optB88-vdW//r2SCAN+rVV10 predicts that HfCl4 adsorbed on a full inhibitor layer of butylphosphonic acid (bound by BuPO3H2 + OH* → PC4H10O3* + H2O; 5.6 per nm²) on Cu2O(100) with 5.6 bridging OH per nm² (a model of copper's native oxide) (1.43 nm² cell) (remark: not checked against measurements) has a non-dissociative adsorption energy (negative if bound) of -0.42 eV.
rev-vdW-DF2//r2SCAN+rVV10 predicts that (cyclopentadienyl)tris(dimethylamido)hafnium adsorbed on a full inhibitor layer of trimethylamine (bound by NMe3 → C3H8N* + ½ H2; 3.4 per nm²) on bare W(110) surface (1.48 nm² cell) (remark: not checked against measurements) has a non-dissociative adsorption energy (negative if bound) of -0.63 eV.
optB88-vdW//r2SCAN+rVV10 predicts that H2 adsorbed on a full inhibitor layer of octylphosphonic acid (bound by OctPO3H2 + OH* → PC8H18O3* + H2O; 0.7 per nm²) on methylated amorphous SiO2 with 2.8 × 10¹⁴ Si-CH3/cm² and 1.4 × 10¹⁴ OH/cm² (SiOCH model) (1.45 nm² cell) (remark: r2SCAN+rVV10 missed its lab check on layers' densities and losses; one patch of a glass that a learned potential made; the slab may have a lower form) has a non-dissociative adsorption energy (negative if bound) of -0.21 eV.
r2SCAN+rVV10 gives bis(ethylcyclopentadienyl)ruthenium adsorbed on a full inhibitor layer of bis(dimethylamino)dimethylsilane (bound by SiMe2(NMe2)2 + H* → SiC4H12N* + C2H7N; 1.8 per nm²) on amorphous Al2O3 with 7.2 OH per nm² (1.11 nm² cell) (remark: not checked against measurements; one patch of a glass that a learned potential made; the slab has a lower form) a non-dissociative adsorption energy (negative if bound) of -0.71 eV.